Computed values

r2SCAN+rVV10 predicts that BaTlSBr (R3m) has an absolute value of eQV_zz/h at the bromine nucleus of 7.37 MHz and a highest ν_NQR(Br) of 3.69 MHz.
r2SCAN predicts that intermetallic SrNiIrSn2 (I-4m2) has an absolute value of eQV_zz/h at the nickel nucleus of 16.6 MHz, a highest ν_NQR(Ni) of 8.28 MHz, an electric field gradient (EFG) Vzz at tin nuclei of -11.6 ×10²¹ V/m² and an EFG asymmetry parameter η at the Sn site of 0.81.
r2SCAN predicts that LaIrGaN (P4/nmm) has an absolute value of eQV_zz/h at the gallium nucleus of 19.0 MHz, a highest ν_NQR(Ga) of 9.48 MHz, an electric field gradient (EFG) Vzz at nitrogen nuclei of 0.69 ×10²¹ V/m², an EFG asymmetry parameter η at the N site of 0.00, an absolute value of eQV_zz/h at the nitrogen nucleus of 0.340 MHz and a highest ν_NQR(N) of 0.255 MHz.
r2SCAN gives BaLa2IrO8 (P2/m) an absolute value of eQV_zz/h at the lanthanum nucleus of 36.7 MHz and a highest ν_NQR(La) of 7.61 MHz.
r2SCAN+rVV10 gives the indium tantalum selenide InTaSe4 (C2/m) an absolute value of eQV_zz/h at the tantalum nucleus of 635 MHz and a highest ν_NQR(Ta) of 125 MHz.
r2SCAN predicts that intermetallic SrMgIn2Ga2 (P-3m1) has an absolute value of eQV_zz/h at the magnesium nucleus of 0.386 MHz, a highest ν_NQR(Mg) of 0.116 MHz, an electric field gradient (EFG) Vzz at indium nuclei of 6.62 ×10²¹ V/m², an EFG asymmetry parameter η at the In site of 0.00, an absolute value of eQV_zz/h at the indium nucleus of 124 MHz and a highest ν_NQR(In) of 20.6 MHz.
r2SCAN gives Mg2Cu2Ge (C2/c) an absolute value of eQV_zz/h at the copper nucleus of 18.0 MHz, a highest ν_NQR(Cu) of 9.21 MHz, an electric field gradient (EFG) Vzz at germanium nuclei of -4.26 ×10²¹ V/m², an EFG asymmetry parameter η at the Ge site of 0.14, an absolute value of eQV_zz/h at the germanium nucleus of 20.2 MHz and a highest ν_NQR(Ge) of 3.36 MHz.
r2SCAN+rVV10 predicts that Sr2MnInSe5 (Cmc21) has an absolute value of eQV_zz/h at the indium nucleus of 184 MHz and a highest ν_NQR(In) of 28.6 MHz.
r2SCAN+rVV10 gives Cs4GeS4 (P42/nmc) an absolute value of eQV_zz/h at the germanium nucleus of 4.34 MHz, a highest ν_NQR(Ge) of 0.723 MHz, an electric field gradient (EFG) Vzz at sulfur nuclei of 15.3 ×10²¹ V/m², an EFG asymmetry parameter η at the S site of 0.13, an absolute value of eQV_zz/h at the sulfur nucleus of 25.7 MHz and a highest ν_NQR(S) of 12.9 MHz.
r2SCAN+U predicts that the copper nickel palladium oxide CuNiPdO4 (Imma) has an absolute value of eQV_zz/h at the nickel nucleus of 7.43 MHz and a highest ν_NQR(Ni) of 3.72 MHz.
r2SCAN gives intermetallic Hf2ZrPd2 (P4/mbm) an absolute value of eQV_zz/h at the zirconium nucleus of 29.5 MHz, a highest ν_NQR(Zr) of 8.84 MHz, an electric field gradient (EFG) Vzz at palladium nuclei of 13.1 ×10²¹ V/m², an EFG asymmetry parameter η at the Pd site of 0.10, an absolute value of eQV_zz/h at the palladium nucleus of 209 MHz and a highest ν_NQR(Pd) of 62.6 MHz.
r2SCAN gives Sc4CoRu2In (R-3m) an absolute value of eQV_zz/h at the ruthenium nucleus of 10.6 MHz, a highest ν_NQR(Ru) of 3.02 MHz, an electric field gradient (EFG) Vzz at indium nuclei of -1.26 ×10²¹ V/m², an EFG asymmetry parameter η at the In site of 0.34, an absolute value of eQV_zz/h at the indium nucleus of 23.6 MHz and a highest ν_NQR(In) of 3.89 MHz.
r2SCAN predicts that intermetallic SrMg2ZnIn (I4mm) has an absolute value of eQV_zz/h at the magnesium nucleus of 1.84 MHz, a highest ν_NQR(Mg) of 0.552 MHz, an electric field gradient (EFG) Vzz at zinc nuclei of -1.80 ×10²¹ V/m², an EFG asymmetry parameter η at the Zn site of 0.00, an absolute value of eQV_zz/h at the zinc nucleus of 5.32 MHz and a highest ν_NQR(Zn) of 1.60 MHz.
r2SCAN gives the magnesium platinum indium germanide Mg3PtIn3Ge2 (P-62m) an absolute value of eQV_zz/h at the indium nucleus of 108 MHz, a highest ν_NQR(In) of 16.9 MHz, an electric field gradient (EFG) Vzz at germanium nuclei of -4.17 ×10²¹ V/m², an EFG asymmetry parameter η at the Ge site of 0.00, an absolute value of eQV_zz/h at the germanium nucleus of 19.7 MHz and a highest ν_NQR(Ge) of 3.29 MHz.
r2SCAN+U predicts that the barium indium plutonium oxide Ba2InPuO6 (I4/m) has an absolute value of eQV_zz/h at the indium nucleus of 10.5 MHz and a highest ν_NQR(In) of 1.75 MHz.
r2SCAN predicts that intermetallic Ba2NiRhZn6 (R-3m) has an absolute value of eQV_zz/h at the zinc nucleus of 33.5 MHz and a highest ν_NQR(Zn) of 10.0 MHz.
r2SCAN gives La2Ir4InSi3 (P-4m2) an absolute value of eQV_zz/h at the indium nucleus of 110 MHz and a highest ν_NQR(In) of 18.3 MHz.
r2SCAN predicts that the hafnium chromium arsenide Hf6CrAs2 (P-62m) has an absolute value of eQV_zz/h at the arsenic nucleus of 9.26 MHz and a highest ν_NQR(As) of 4.64 MHz.
r2SCAN predicts that the strontium nickel zinc arsenide Sr2Ni3ZnAs4 (P-4m2) has an absolute value of eQV_zz/h at the zinc nucleus of 0.193 MHz and a highest ν_NQR(Zn) of 0.058 MHz.
r2SCAN+rVV10 predicts that the rubidium potassium indium chloride Rb2KInCl6 (P21/c) has an absolute value of eQV_zz/h at the potassium nucleus of 0.581 MHz, a highest ν_NQR(K) of 0.303 MHz, an electric field gradient (EFG) Vzz at indium nuclei of 1.01 ×10²¹ V/m², an EFG asymmetry parameter η at the In site of 0.54, an absolute value of eQV_zz/h at the indium nucleus of 18.9 MHz and a highest ν_NQR(In) of 3.07 MHz.
r2SCAN predicts that intermetallic La2Co4GaAl (P-3m1) has an absolute value of eQV_zz/h at the gallium nucleus of 50.7 MHz, a highest ν_NQR(Ga) of 25.3 MHz, an electric field gradient (EFG) Vzz at aluminum nuclei of 4.48 ×10²¹ V/m², an EFG asymmetry parameter η at the Al site of 0.00, an absolute value of eQV_zz/h at the aluminum nucleus of 15.9 MHz and a highest ν_NQR(Al) of 4.76 MHz.
r2SCAN predicts that the strontium nickel palladium germanide SrNiPdGe2 (I-4m2) has an absolute value of eQV_zz/h at the nickel nucleus of 0.419 MHz, a highest ν_NQR(Ni) of 0.209 MHz, an electric field gradient (EFG) Vzz at palladium nuclei of 2.91 ×10²¹ V/m², an EFG asymmetry parameter η at the Pd site of 0.00, an absolute value of eQV_zz/h at the palladium nucleus of 46.4 MHz and a highest ν_NQR(Pd) of 13.9 MHz.
r2SCAN gives the zirconium indium antimonide Zr5InSb2 (I4/mcm) an absolute value of eQV_zz/h at the antimony nucleus of 163 MHz and a highest ν_NQR(Sb) of 45.2 MHz.
r2SCAN predicts that BiCaO2At (I4mm) has an absolute value of eQV_zz/h at the bismuth nucleus of 166 MHz, a highest ν_NQR(Bi) of 27.7 MHz, an electric field gradient (EFG) Vzz at oxygen nuclei of 7.89 ×10²¹ V/m², an EFG asymmetry parameter η at the O site of 0.71, an absolute value of eQV_zz/h at the oxygen nucleus of 4.88 MHz and a highest ν_NQR(O) of 1.36 MHz.